HSE06 predicts that V_O–S complex near the a-SiO₂/a-InGaZnO₄ interface, model 2 (distance from interface 1 into the amorphous InGaZnO₄: 1.2 Å) (remark: one site in one model; this method missed its lab check) has an isotropic S-33 hyperfine coupling of the atom with the most spin (charge state +1) of 79.0 MHz.
HSE06 predicts that an O vacancy with added S near the interface of amorphous HfO2 on amorphous InGa3Zn2O8 (0.2 Å into the amorphous HfO2 from interface 1) (remark: one site in one model; its depth differs with its charge; this method missed its lab check) has an isotropic S-33 hyperfine coupling of the atom with the most spin (charge state +3) of 18.5 MHz.
HSE06 gives an O vacancy with added S near the interface of amorphous Al2O3 on amorphous InGaZn4O7 (0.2 Å into the amorphous Al2O3 from interface 1) (remark: one site in one model; this method missed its lab check) an isotropic S-33 hyperfine coupling of the atom with the most spin (charge state +3) of 24.4 MHz.